SiMe3(NEt2) adsorbed on amorphous SiO2 with 4.1 OH per nm², coverage 0.69 per nm², intact by rev-vdW-DF2//r2SCAN+rVV10 (remark: the same calculation in r2SCAN+rVV10 missed its lab check; one small patch, and a learned potential made the glass; the surface is metastable, as it has a lower form; at best metastable, as a reacted form is lower in r2SCAN+rVV10) => adsorption energy (negative if bound) -1.00 eV